{"formula": "Sn₄Ge₄SeSTe₆", "sg": "P1̄", "case": "-1.2% equibiaxial strain in (001)", "xc": "DFT (r2SCAN)", "volume [Å3/atom]": 27.6}